DFT results

crystal & space group & case & functional & remark & result & lab value \\
\hline
LaScHf₂O₇ & C2, no. 5 & - & RPBE & doubtful: it includes the strain energy of another functional's geometry & enthalpy of formation -3.31 eV per atom & - \\
Sr2NbTiO6 & I4/m & - & SevenNet-l3i5 (machine-learned potential) & - & cell volume per atom 12.9 Å³ per atom & - \\
cubic SrZrO₃ & - & under 2.5 GPa & LDA & doubtful & reciprocal of the direction-averaged inverse hole effective mass 1.189 m0 & - \\
Al₃As₂Sb & Cm, no. 8 & - & PBE0 & - & theoretical bandgap 2.07 eV & - \\
Ba₄GeSeTe₄ & R3m, no. 160 & - & PW91 & - & enthalpy of formation -1.56 eV per atom & - \\
Mg₃ZnSi₂O₈ & R-3m, no. 166 & - & PBEsol & - & a 5.761 angstrom; c 13.95 angstrom; volumetric mass density 4.008 g/cc; mean nearest-neighbour distance 1.790 angstrom & - \\
stannite CuZn₂GaS₄ & - & under uniaxial strain of +1.5% in the [001] direction & r2SCANh & - & theoretical bandgap 2.55 eV & - \\
GaBAsSb & Immm & - & WC & - & DOS within ~0.2 eV of E_F 0.415 states/eV per atom; mean carrier speed at the Fermi energy 9.408 10⁵ m/s & - \\
CdMgS₂ & R3m, no. 160 & +0.5% biaxial strain parallel to (0001) & PBE & - & a 4.136 angstrom; c 20.03 angstrom; volumetric mass density 3.373 g/cc; mean nearest-neighbour distance 2.495 angstrom; minimum first-shell coordination distance d_min of Cd 2.556 angstrom; largest Cd–ligand distance in the first coordination shell 2.569 angstrom & - \\
PbSnSeTe & P4/mmm, no. 123 & under 4 GPa & TPSS & - & cell volume per atom 29.1 Å³ per atom & - \\
Gd3AlC & Pm-3m & +1% biaxial strain in the (001) plane & CHGNet 0.3.0 (machine-learned potential) & - & cell volume per atom 24.5 Å³ per atom & - \\
gamma-CuBr & - & - & r2SCAN+D3(BJ) & - & theoretical minimum direct energy gap 0.903 eV & band gap = 2.94 eV (cubic, 300 K, direct) \\
BaSrNBr & R3m, no. 160 & under uniaxial strain of +1.2% in the [0001] direction & PBEsol & - & a 3.976 angstrom; c 23.08 angstrom; volumetric mass density 5.026 g/cc; mean nearest-neighbour distance 2.817 angstrom; minimum first-shell coordination distance d_min of Br 3.205 angstrom; largest Br–ligand distance in the first coordination shell 3.488 angstrom & - \\
W₂Mo₂STe₇ & Pm, no. 6 & under uniaxial strain of -2% in the [100] direction & rev-vdW-DF2 & doubtful & reciprocal of the direction-averaged inverse hole effective mass 2.720 m0 & - \\
W7Nb & C2/m & - & PBE & - & mean bond length between the Nb site and its 8 nearest neighbours 2.772 angstrom & - \\
NaLiCl2 & P4/mmm & -3% biaxial strain in the (001) plane & PBE & - & E(ε) − E(0) 7.852 meV atom⁻¹; average in-plane normal stress (+ tensile, − compressive) -2.124 GPa & - \\
Fe₅Co₄Pt & P4/mmm, no. 123 & - & EAM (force field) & doubtful: it relaxed to a cell whose proportions differ from the given one's by over 8% & shear modulus (VRH average) 73.66 GPa; Hill Young's modulus E_H 197.2 GPa; second-order elastic constant C11 250.1 GPa; second-order elastic constant C12 188.0 GPa; second-order elastic constant C13 180.9 GPa; second-order elastic constant C33 236.8 GPa & - \\
Fe₆PtNi & P4/mmm, no. 123 & - & EAM (force field) & doubtful: it relaxed to a cell whose proportions differ from the given one's by over 8% & second-order elastic constant C44 124.1 GPa & - \\
Ti₃Sn & Pm-3m, no. 221 & under uniaxial strain of -0.75% in the [001] direction & PBEsol & - & DOS within ~0.2 eV of E_F 1.361 states/eV per atom; mean carrier speed at the Fermi energy 1.929 10⁵ m/s; E(ε) − E(0) 0.066 meV atom⁻¹; uniaxial stress (tension positive) -0.128 GPa & - \\
Sc₇AlN₈ & C2/m, no. 12 & under uniaxial strain of +1.5% in the [010] direction & MACE-MPA-0 (machine-learned potential) & - & cell volume per atom 11.3 Å³ per atom & - \\
Sc₃Ga₂AlN₆ & P3m1, no. 156 & - & PBE & - & cell volume per atom 13.0 Å³ per atom & - \\
Zn3InGaO6 & R3m & - & PBEsol & - & cell volume per atom 12.2 Å³ per atom & - \\
CoIrSi₂ & P2₁, no. 4 & - & PBE & - & cell volume per atom 12.3 Å³ per atom & - \\
HfCo₆Ge₆ & P6/mmm, no. 191 & uniaxial [1-100] strain of -2.4%, laterally clamped & PBE & - & DOS within ~0.4 eV of E_F 0.719 states/eV per atom; E(ε) − E(0) 7.766 meV atom⁻¹; uniaxial stress (tension positive) -7.827 GPa & - \\
Ge₄SiC₃ & P3m1, no. 156 & - & PBEsol & - & DOS within ~0.2 eV of E_F 0.173 states/eV per atom & - \\
W₄MoN₅ & Amm2, no. 38 & under uniaxial strain of -1% in the [010] direction & PBE & - & a 2.910 angstrom; unit-cell parameter b 2.842 angstrom; c 24.88 angstrom; volumetric mass density 14.55 g/cc; mean nearest-neighbour distance 2.191 angstrom; minimum first-shell coordination distance d_min of Mo 2.200 angstrom & - \\
SnZnO₂ & P4mm, no. 99 & - & PBE+D3 & doubtful & CBM effective mass 0.32 m0 & - \\
GdCoNi4 & Cmmm & +1.5% uniaxial strain along [100], other dimensions held & PBEsol & - & mean nearest-neighbour distance 2.454 angstrom; minimum first-shell coordination distance d_min of Gd 2.799 angstrom; largest Gd–ligand distance in the first coordination shell 3.155 angstrom & - \\
CdSc₄Te₇ & P-3m1, no. 164 & - & LDA & - & theoretical minimum direct energy gap 0.992 eV & - \\
Zr₂PtNi & P4/mmm, no. 123 & - & PBEsol & - & a 3.278 angstrom; c 6.351 angstrom; volumetric mass density 10.62 g/cc; mean nearest-neighbour distance 2.791 angstrom & - \\
Sr₃EuSi₈ & R32, no. 155 & - & SevenNet-0 (machine-learned potential) & - & enthalpy of formation -0.39 eV per atom & - \\
WMoSeSTe₂ & P3m1, no. 156 & under uniaxial strain of +1.6% in the [11-20] direction & LDA & - & reciprocal of the direction-averaged inverse hole effective mass 1.041 m0 & - \\